DFT results

DFT-r2SCAN run on PrPd2Si2 (#139) finished: mass density = 7.61 g/cm3, E_compound − E_competing phases = -65 meV per atom, N(EF) = 0.43 per eV per atom
DFT-r2SCAN run on LiZnGe (#187) finished: solar absorptance of a flat surface = 49 %, −Re(ε)/Im(ε) at a wavelength of 300 nm = 0.75, reflectance (300 nm) = 67 %, daylight transmittance at a film thickness of 10 nm = 16 %, absolute reflectance anisotropy between polarizations at 300 nm = 1 points
DFT-r2SCAN run on PaRuSn (#216) finished: E_form = -0.4 eV/atom
DFT-r2SCAN run on Li2Ce3P2O4 (I4/mmm) finished: magnetic moment = 0.0 μ_B/atom
r2SCAN+rVV10 run on Rb2NaTlBr6 (Fm-3m) finished: average volume per atom = 34 A^3/atom
DFT-r2SCAN run on CdSeO3 (Pnma) finished: mass density = 5.83 g/cm3, E_compound − E_competing phases = -57 meV per atom, cohesion energy = 3.54 eV/atom
r2SCAN+rVV10 run on Ca4IrN3 (#12) finished: E_form = -0.9 eV/atom
r2SCAN+D4 run on TeI2Br (C2/m) finished: mass density = 4.41 g/cm3, E_compound − E_competing phases = 76 meV per atom
HSE06, on the structure from r2SCAN, of the electrons alone, at long wavelengths run on RbTiF5 (#12) finished: refractive index n (HSE06) = 1.489, birefringence Δn calculated with HSE06 = 0.040
DFT-r2SCAN run on Ac3InN (Pm-3m) finished: phonon-limited resistivity at 300 K along the most conductive direction (r2SCAN) = 40.46 micro-ohm cm, ρ_max/ρ_min over crystal directions in r2SCAN = 1, phonon contribution to the resistivity at 77 K (Ziman formula, r2SCAN meta-GGA) = 7.38 micro-ohm cm, temperature coefficient of resistivity (TCR) due to electron-phonon scattering at 300 K, calculated with r2SCAN = 0.361 % per K, r2SCAN Drude scattering time τ at 300 K = 12.5 fs, r2SCAN plasma frequency = 3.12 eV
r2SCAN+rVV10 run on SiP3OF2 (P1) finished: mass density = 2.14 g/cm3, cohesion energy = 4.70 eV/atom
r2SCAN's bands with HSE06's correction to the gap (with spin-orbit coupling) run on BaPtPH (#198), temperature: 300, carriers: holes, doping: 19 finished: calculated energy gap including spin-orbit interaction = 1.15 eV